Computed values

| Formula | Space group | Theory | Result |
|---|---|---|---|
| InHgNaCl₆ | #163 | r2SCAN+rVV10 | first-neighbor distance r(In–Cl) 2.53 angstrom; first-neighbor distance r(Hg–Cl) 2.67 angstrom; first-neighbor distance r(Na–Cl) 2.80 angstrom |
| GaCu₂Pd₅ | #55 | r2SCAN | first-neighbor distance r(Pd–Ga) 2.51 angstrom; first-neighbor distance r(Pd–Cu) 2.60 angstrom |
| GaSc₆As₂ | #189 | r2SCAN | first-neighbor distance r(Sc–Ga) 2.72 angstrom; first-neighbor distance r(Sc–As) 2.78 angstrom |
| Ba4TeAt4 | C2/m | r2SCAN+rVV10 | first-neighbor distance r(Ba–Te) 3.36 angstrom; first-neighbor distance r(Ba–At) 3.56 angstrom |
| WNi3Rh | P21/m | r2SCAN | closest Ni–Ni contact distance 2.49 angstrom; first-neighbor distance r(W–Ni) 2.49 angstrom; first-neighbor distance r(W–Rh) 2.57 angstrom |
| RuMoTi₂ | #123 | r2SCAN | first-neighbor distance r(Ti–Mo) 2.69 angstrom; first-neighbor distance r(Ti–Ru) 2.69 angstrom |
| In₂Cu₄Sr | #140 | r2SCAN | closest Cu–Cu contact distance 2.49 angstrom; first-neighbor distance r(Cu–In) 2.64 angstrom; first-neighbor distance r(Sr–Cu) 3.28 angstrom |
| Cu₂CrTi₃P₆O₂₄ | #1 | r2SCAN+U | first-neighbor distance r(P–O) 1.50 angstrom; first-neighbor distance r(Ti–O) 1.88 angstrom; first-neighbor distance r(Cr–O) 1.93 angstrom; first-neighbor distance r(Cu–O) 2.11 angstrom |
| YPb₂RbCl₈ | #10 | r2SCAN+rVV10 | first-neighbor distance r(Y–Cl) 2.64 angstrom; first-neighbor distance r(Pb–Cl) 2.81 angstrom; first-neighbor distance r(Rb–Cl) 3.12 angstrom |
| AlBa₃O | #221 | r2SCAN+rVV10 | first-neighbor distance r(Ba–O) 2.72 angstrom; first-neighbor distance r(Ba–Al) 3.85 angstrom |
| GaScMgCl₆ | #163 | r2SCAN+rVV10 | first-neighbor distance r(Sc–Cl) 2.49 angstrom; first-neighbor distance r(Mg–Cl) 2.50 angstrom; first-neighbor distance r(Ga–Cl) 2.96 angstrom |
| Pt₄Pd₅Fe₂ | #10 | r2SCAN | first-neighbor distance r(Fe–Pd) 2.56 angstrom; first-neighbor distance r(Fe–Pt) 2.59 angstrom; closest Pd–Pd contact distance 2.72 angstrom |
| RuLa₂ | #12 | r2SCAN+rVV10 | first-neighbor distance r(La–Ru) 2.73 angstrom |
| La₆GeS₃Cl₂ | #12 | r2SCAN+rVV10 | first-neighbor distance r(La–S) 2.87 angstrom; first-neighbor distance r(La–Ge) 3.00 angstrom; first-neighbor distance r(La–Cl) 3.06 angstrom |
| KCuTiSe2S | P21/m | r2SCAN | first-neighbor distance r(Cu–Se) 2.38 angstrom; first-neighbor distance r(Ti–S) 2.49 angstrom; first-neighbor distance r(K–S) 3.17 angstrom |
| Rb₂CaSe₂O₆ | #166 | r2SCAN | first-neighbor distance r(Se–O) 1.70 angstrom; first-neighbor distance r(Ca–O) 2.37 angstrom; first-neighbor distance r(Rb–O) 3.00 angstrom |
| LuRb₂Si₄O₁₀F | #11 | r2SCAN | first-neighbor distance r(Si–O) 1.58 angstrom; first-neighbor distance r(Lu–F) 2.16 angstrom; first-neighbor distance r(Rb–O) 2.90 angstrom |
| Sn₂MgSrCl₈ | #10 | r2SCAN+rVV10 | first-neighbor distance r(Mg–Cl) 2.52 angstrom; first-neighbor distance r(Sn–Cl) 2.82 angstrom; first-neighbor distance r(Sr–Cl) 2.86 angstrom |
| AlFe₃Li₄O₈ | #166 | r2SCAN+U | first-neighbor distance r(Al–O) 1.94 angstrom; first-neighbor distance r(Fe–O) 2.02 angstrom; first-neighbor distance r(Li–O) 2.12 angstrom |
| AlFeCs₂Se₄ | #5 | r2SCAN+rVV10 | first-neighbor distance r(Al–Se) 2.39 angstrom; first-neighbor distance r(Fe–Se) 2.40 angstrom; first-neighbor distance r(Cs–Se) 3.71 angstrom |
| Ag2SnTe3 | Cmc21 | r2SCAN+rVV10 | first-neighbor distance r(Sn–Te) 2.73 angstrom; first-neighbor distance r(Ag–Te) 2.76 angstrom |
| TlAu₂Cs₂ | #15 | r2SCAN | closest Au–Au contact distance 2.90 angstrom; first-neighbor distance r(Au–Tl) 2.96 angstrom; first-neighbor distance r(Cs–Au) 3.58 angstrom |
| PuCr₂CuO₈ | #65 | r2SCAN+U | first-neighbor distance r(Cr–O) 1.87 angstrom; first-neighbor distance r(Cu–O) 1.98 angstrom; first-neighbor distance r(Pu–O) 2.04 angstrom |
| Sn₄Pt₃NiBa₂ | #115 | r2SCAN | first-neighbor distance r(Ni–Sn) 2.66 angstrom; first-neighbor distance r(Pt–Sn) 2.66 angstrom; first-neighbor distance r(Ba–Ni) 3.52 angstrom |
| lanthanum aluminium oxide | #2 | r2SCAN | first-neighbor distance r(Al–O) 1.73 angstrom; first-neighbor distance r(La–O) 2.37 angstrom |
| Ca3YZr2As6 | C2/m | r2SCAN | first-neighbor distance r(Zr–As) 2.76 angstrom; first-neighbor distance r(Y–As) 2.87 angstrom; first-neighbor distance r(Ca–As) 2.91 angstrom |
| Cs5Au2HCl | Cmcm | r2SCAN+rVV10 | first-neighbor distance r(Cs–H) 2.86 angstrom; first-neighbor distance r(Cs–Cl) 3.27 angstrom; first-neighbor distance r(Cs–Au) 3.67 angstrom |
| Pt₃Ir₂ | #166 | r2SCAN | closest Ir–Ir contact distance 2.65 angstrom; closest Pt–Pt contact distance 2.76 angstrom |
| TlMnIO6 | P312 | r2SCAN | first-neighbor distance r(I–O) 1.89 angstrom; first-neighbor distance r(Mn–O) 1.90 angstrom; first-neighbor distance r(Tl–O) 2.84 angstrom |
| Co₆Si₂B | #189 | r2SCAN | first-neighbor distance r(Co–B) 2.03 angstrom; first-neighbor distance r(Co–Si) 2.34 angstrom |
| AuInTe2 | Pbcn | r2SCAN+rVV10 | first-neighbor distance r(Au–Te) 2.58 angstrom; first-neighbor distance r(In–Te) 2.85 angstrom |
| PbSrK₂F₈ | #10 | r2SCAN | first-neighbor distance r(Pb–F) 2.12 angstrom; first-neighbor distance r(Sr–F) 2.42 angstrom; first-neighbor distance r(K–F) 2.58 angstrom |